Calculated properties

reaction of SiF3–NHCH3 (model compound for SiCN) with HF and the H3O⁺ ion that cleaves the Si–N linkage in water, 1 M pre-complexed etchant, +3 explicit H2O, associative route / r²SCAN-D4/SMD//B3LYP-D4 (remark: this method missed its lab check; the change with temperature is unreliable; ωB97M-V's Si-N barriers are far below those from measured etch rates) / log10 of the Eyring rate constant per bond (s⁻¹) at 80 °C and 1 M preassociated etchant: 2.0
tetragonal SrTiO3(001) with a SrO top layer, originally bare, after O-to-Br substitution of 0.8 O per nm² at 2 Br per replaced O, 1.21 nm² supercell / r²SCAN+rVV10 / modification-induced vacuum level shift, measured against the potential deep inside the slab: 1.86 eV
gaseous As(OMe), name: methoxoarsenic / G0W0@ωB97X-D3(BJ)//ωB97X-D3(BJ) (remark: not checked against measurements) / EB of occupied level 13 (numbered from the HOMO, degenerate levels grouped): 31.2 eV
oxygen-vacancy–sulfur complex near the interface of Al2O3-capped cation-terminated In0.5Ga0.5As(001), 0.1 Å into In0.5Ga0.5As from interface 1 (cation-terminated top (001) face of In0.5Ga0.5As, in contact with Al2O3) / r²SCAN (remark: one site in one model; includes a wider rearrangement of the stack; not checked against measurements) / energy released on binding a free S atom, with the defect in charge state 0 both before and after: 3.63 eV / binding energy of S in the p-type limit (EF at the In0.5Ga0.5As VBM, free-atom reference, positive if bound): 3.63 eV / sulfur binding energy referenced to the isolated atom (Fermi energy at the center of the In0.5Ga0.5As bandgap, positive if favorable): 3.63 eV / energy cost of removing the bound S as a free atom with EF at the conduction band edge of In0.5Ga0.5As: 3.63 eV
α-GaN, Li_Ga-H_i pair, charge -1, atom: Ga with 4 N at 1.91 to 1.97 Å and 1 Li at 2.66 Å, 2.7 Å from the defect / r²SCAN ΔSCF (remark: such values missed their lab check, which had only other elements) / change in gallium 2p binding energy from its perfect-crystal value: -0.56 eV / initial-state Ga 2p binding-energy shift with respect to the pristine crystal: -0.54 eV / final-state relaxation contribution to the Ga 2p BE shift from the perfect-lattice value: -0.02 eV
wurtzite ZnO, Ag_Zn-N_O pair, minimum-energy configuration at every charge state / r²SCAN (remark: not checked against measurements) / lowest principal value of the defect elastic dipole, q = +2, Fermi energy at the valence-band maximum (expansion positive): 17.5 eV / intermediate principal value of the elastic dipole tensor (positive = expansive) for charge state +2, Fermi level at the VBM: 21.9 eV / P1 in the +2 charge state for EF = Ev (elastic dipole principal values ordered P1 ≥ P2 ≥ P3, positive for dilatation of the crystal): 23.8 eV
HfAl2O5 with an amorphous structure, one Ar atom, deepest energy well in a single cell, centered 2.03 Å from the closest atom of the undisturbed matrix, with a closest contact of 2.67 Å between Ar and O / rev-vdW-DF2 on r²SCAN+rVV10 geometries (remark: not checked against measurements; a learned potential made the glass; bonds of the glass change) / solution energy E_sol (gas-phase reference, negative = bound): 1.65 eV
gaseous SiHI(N(CH3)2)2 / ωB97X-D3(BJ) / dipole moment: 2.57 D
hydroxyl-covered (0001) face of alpha-Al2O3 with 15.3 bridged OH groups/nm², band of the antisymmetric Si-C stretch of CH3 bonded to Si (mixed with the Al-O stretch of OH bonded to two Al; rock of CH3 bonded to Si; 2 modes per cell) at the reacting site before the step O-SiMe3* + AlMe3 → O-AlMe2* + SiMe4 (earlier: SiMe3(NMe2) binds at O-H and loses NMe2 as HNMe2), 1.4 nm² surface cell / r²SCAN+rVV10 (remark: such values missed their lab check in r2SCAN+rVV10) / lowest harmonic normal-mode frequency within the band: 660 1/cm / ω_harm (highest mode of the band): 667 1/cm
H_i near the m-ZrO2(001)/a-SiO2 interface, site in a-SiO2 at 1.5 Å from interface no. 1, bound to 1 O in the +1 state and to 1 Si in the -1 state / HSE06 (remark: one site in one model; shallow levels aren't counted; includes a wider rearrangement of the stack; its depth differs with its charge) / stable charge state with the Fermi level at the VBM of monoclinic ZrO2: 1 e / thermodynamically stable charge q with EF at EC of monoclinic ZrO2: -1 e
a-InZnO (In:Zn = 1:2), Zn atom (bonded to 4 O; 3.38 Å from the defect) at an O vacancy holding one H (charge -1; as H on metal; the missing O was bonded to 5 Zn; nearest metals Zn at 1.8 Å, Zn at 1.9 Å, Zn at 2.1 Å, Zn at 2.2 Å and Zn at 2.3 Å) / r²SCAN (remark: not checked against measurements; a learned potential made the glass; it may ionize in a larger cell; metals trap two of the electrons, and in HSE06 such forms are almost never as stable as charge +1; without the cell's charged background, about 0.2 eV higher per unit of positive charge; with the core hole its sign may differ) / initial-state zinc 1s core-electron binding energy minus its mean value in the film without defects: -0.21 eV / Zn 1s binding energy shift without final-state effects, relative to the same atom in the absence of the defect: -0.01 eV
gas-phase dissociative electron attachment e⁻ + PMe2(tBu) → PMe(tBu)⁻ + CH3 / PBE0-D3(BJ)//ωB97X-D3(BJ) (remark: not checked against measurements) / 0 K thermochemical limit for the reaction: 2.35 eV
amorphous indium gallium zinc oxide with an atomic ratio of In:Ga:Zn = 4:2:3, Ga atom (neighbours O at 1.82, 1.91 and 1.95 Å; H at 1.57 Å; nearest metal Zn at 2.97 Å; 1.57 Å from the defect) at an O vacancy with one H 2.7 Å away (charge -1; as H on metal; the missing O was bonded to 1 In, 1 Ga and 1 Zn; the metals nearest to the vacant site are Zn at 1.8 Å, In at 1.8 Å, In at 2.8 Å, In at 2.9 Å and Ga at 3.1 Å) / LAK on r²SCAN geometries (remark: such values missed their lab check; a learned potential made the glass; metals trap two of the electrons, and in HSE06 such forms are almost never as stable as charge +1) / C_Q(⁷¹Ga): -24.6 MHz / ηQ: 0.81
wet-etch step in which HF in water breaks the Ge-O bond of Ge(OH)3-OSiH3 (cluster model of the oxide formed on SiGe), extra explicit waters: 6, etchant: 1 M, mechanism: associative / r²SCAN-D4/SMD//B3LYP-D4 (remark: this method missed its lab check) / relative Gibbs energy of the pre-reactive complex (25 °C, separated reactants as zero): 12.4 kJ mol⁻¹ / Gibbs free energy of the first transition state (Ge-F bond formation) relative to the separated reactants at 25 °C: 25.1 kJ mol⁻¹ / Gibbs free energy of the first intermediate (adduct) relative to the separated reactants at 25 °C: 2.4 kJ mol⁻¹ / Gibbs free energy change from the isolated reactants to the second transition state (involving 2 H transfers) at 25 °C: 15.6 kJ mol⁻¹ / G_rel of intermediate 2 (adduct, 25 °C, reference: reactants at infinite separation): 12.7 kJ mol⁻¹ / G(TS3, Ge-O breaking) − ΣG(isolated reactants) at 25 °C: 29.2 kJ mol⁻¹
otherwise H-covered Ge(001)-2×1, reaction SiCl3* + H* → SiCl2* + HCl(g) (elimination from an adsorbed fragment; the group's Cl leaves with the other site's H, and its Si atom bonds to that site) at the two atoms of one dimer (Ge-SiCl3 and Ge-H), 2.56 nm² cell / HSE06-D3(BJ)//r²SCAN+rVV10 (remark: not checked against measurements) / Ea: 2.78 eV / reverse barrier from the adsorbed products: 0.91 eV
hydroxylated α-cristobalite SiO2(101) (single silanols, 4.9 OH/nm²), reaction O-AlMeCl* + OH → O-AlCl(CH2)* + H2O (hydrogen abstraction by a radical; following O-H* + AlMe2Cl → O-AlMeCl* + CH4; the grafted Al is bonded to one O and one OH of the surface), cell area 1.63 nm² / HSE06-D3(BJ)//r²SCAN+rVV10 (remark: not checked against measurements) / energy of the separated products relative to the separated reactants: -0.74 eV / net energy change for adsorption plus surface reaction, starting from separated reactants and excluding product desorption: -1.11 eV / energy cost of releasing the product molecule from the surface into the gas phase: 0.37 eV
dissociation of [Au(C6H5N3)(H2O)3]³⁺ into [Au(C6H5N3)(OH)(H2O)2]²⁺ and H⁺ in water, ligand, in any protonation state: benzotriazole / r²SCAN-D4/SMD//B3LYP-D4 with 12 explicit outer waters (remark: the same calculation in ωB97M-V/SMD missed its lab check; the method's mean absolute error on like measurements is 2.6 log units) / acid dissociation constant (pKa) at 25 °C: -4.3
bare NiAl(110) surface, ordered monolayer of the carboxylic acid C13H26O2 (R-COOH → RCOO* + ½ H2, R = dodecyl), 3.46 molecules/nm², 2 per cell / BEEF-vdW on rev-vdW-DF2 geometries (remark: not checked against measurements) / per-molecule reaction energy ΔEr (from the uncoated surface and gaseous reactant, ΔEr < 0 favorable): -2.18 eV / bare-substrate work function: 4.89 eV
InSb (F-43m) with Sn on 3.12% of the Sb sites (4.5×10²⁰ cm⁻³), periodic array of neutral dopants, at the undoped r2SCAN+rVV10 lattice / r²SCAN (remark: not checked against measurements) / mean linear strain ε_lin if the fixed-cell constraint were released: -0.004 % / solute lattice expansion coefficient (linear strain per solute number density): -0.08 Å³ / calculated lattice-strain component of ΔEg upon doping: 0.001 eV
decomposition of SiH3CH3* to CH3* + SiH3* on C54-structured TiSi2(111) with Si termination and a precoverage of 5.9 I/nm², supercell area of 1.36 nm² / r²SCAN+rVV10//rev-vdW-DF2 (remark: the same calculation in rev-vdW-DF2 missed its lab check on clean surfaces' barriers; the layer has a lower arrangement that the search missed; DFT didn't follow the whole path; it binds differently on the clean surface) / ΔΔE_TS (covered − clean, each vs. gas phase): 1.01 eV
bilayer of GaSe-type Ga2SSe (S-Ga-Ga-Se from the bottom) on PtSe2 in AbC AbbA stacking, stacking notation starts at the bottom, capitals mark anions, common in-plane lattice imposed on the layers / rev-vdW-DF2 (remark: not checked against measurements; sensitive to the choice of valence shells) / interlayer gap Δz between the interfacial atomic planes: 2.957 Å
fluorinated In2O3(111) surface of the bixbyite phase at a F coverage of 3.4 nm⁻², reaction In* + 3 F* + Hdmae(g) → In vacancy + InF2(dmae)(g) + HF(g) (dmae = 2-dimethylaminoethoxide) at a top In atom (originally bonded to 3 O and 3 F), 1.78 nm² supercell / RPBE//r²SCAN+rVV10 (remark: r2SCAN+rVV10 missed its lab check on which materials etch) / total reaction energy per atom removed: 3.38 eV
CH2C(CH2)N on Ni/Si-terminated NiSi(111) at an initial Ni adatom coverage of 2.6 × 10¹⁴ cm⁻², supercell area of 1.16 nm² / optB88-vdW//rev-vdW-DF2 (remark: the same calculation in rev-vdW-DF2 missed its lab check on clean surfaces) / energy of formation from CH4(g), NH3(g) and H2(g): 2.79 eV
H/Si(001)-(2×1) (fully covered apart from the reacting sites), band of the antisymmetric Si-H stretch of SiH3 bonded to Ge (2 modes per cell) at the reacting site after the step Si2H6(g) → SiH3* + SiH3* (at the two atoms of one dimer (bare Si and bare Ge)), 2.4 nm² surface cell / r²SCAN+rVV10 (remark: not checked against measurements; the product may have lower forms) / IR intensity per cell with the field normal to the surface: 9.5 km/mol